With HSE06 ΔSCF on r²SCAN+rVV10 geometries, we obtain for a surface Si atom (bonded to O and 2 Si, and to N of the adsorbate; 1.4 Å below the adsorbate-free surface's top heavy atom) beside reacted Sn(NMe2)4 (split into C6H19N3Sn (with H from the slab, on Si) and C2H6N (on Si)) on dimerized Si(100) (2×1) fully covered by OH/H pairs, one per dimer, with the OH groups in line along one side of the row (coverage 0.85 per nm²) (remark: its lab check passed, but had no case like this; other products may be lower) an EB(Si 2p3/2) (adsorbate-free surface E_vac = 0, calibrated to one experimental line) of 105.07 eV and a Si 2p3/2 relative binding energy (substrate line set to zero) of 1.38 eV.
With PBEsol ΔSCF on r²SCAN+rVV10 geometries, we obtain for a surface Si atom (bonded to 4 O; 3.0 Å below the surface's top heavy atom; one of 4 alike) of α-cristobalite SiO2(101) with 4.9 NH2 per nm² (remark: its lab check passed, but had no case like this; one of several forms of this termination; the surface is metastable, as it has a lower form) a Si 2p3/2 XPS binding energy on the vacuum scale with single-line experimental calibration of 106.75 eV.
Calculations on a surface Si atom (bonded to 2 Si and Ge; 0.9 Å below the surface's top heavy atom) of clean Si0.5Ge0.5(100)-p(2×2) with buckled dimers with PBEsol ΔSCF on r²SCAN+rVV10 geometries (remark: one random arrangement of the alloy; less sure, as electrons probably drifted into a level that the hole pulls down) yield a Si 2p3/2 XPS binding energy on the vacuum scale with single-line experimental calibration of 104.35 eV and a Si 2p3/2 relative binding energy (substrate line set to zero) of 0.05 eV.
Calculations on a surface Si atom (bonded to 4 Ni and Si, and to Ga of the adsorbate; 0.2 Å above the adsorbate-free surface's top heavy atom; one of 2 alike) beside reacted GaCl3 (split into Cl2Ga (on Ni and Si) and Cl (on Si)) on bare NiSi(010), in the setting Pnma, whose b is the shortest axis (coverage 0.89 per nm²) with PBEsol ΔSCF on r²SCAN+rVV10 geometries (remark: its lab check passed, but had no case like this; the thin slab distorts; the surface is metastable, as it has a lower form; other products may be lower) yield a Si 2p3/2 binding energy (referenced to the Fermi level, calibrated to one measured line) of 99.16 eV and a Si 2p3/2 relative binding energy (substrate line set to zero) of -0.60 eV.
With PBEsol ΔSCF on r²SCAN+rVV10 geometries, we obtain for a surface Si atom (bonded to 3 N, and to O of the adsorbate; 1.4 Å below the adsorbate-free surface's top heavy atom) beside reacted HCHO (turned into CH4NO (with NH2 from the slab, on Si)) on β-Si3N4(0001) with 6.0 NH2 and 6.0 NH per nm² (coverage 0.67 per nm²) (remark: its lab check passed, but had no case like this; other products may be lower) an EB(Si 2p3/2) (adsorbate-free surface E_vac = 0, calibrated to one experimental line) of 104.88 eV and a Si 2p3/2 relative binding energy (substrate line set to zero) of 0.33 eV.
Calculations on a surface Si atom (bonded to 3 Co and 2 Si, and to N of the adsorbate; 0.1 Å above the adsorbate-free surface's top heavy atom; one of 2 alike) beside intact adsorbed SiH2(NEt2)2 on bare CoSi2(111), ending in a Si-Co-Si trilayer (coverage 0.91 per nm²) with PBEsol ΔSCF on r²SCAN+rVV10 geometries (remark: its lab check passed, but had no case like this; partly dissociated, with a bond stretched by over 18%; at best metastable, as a reacted form is lower) yield a Si 2p3/2 binding energy (referenced to the Fermi level, calibrated to one measured line) of 99.64 eV and a Si 2p3/2 relative binding energy (substrate line set to zero) of 0.06 eV.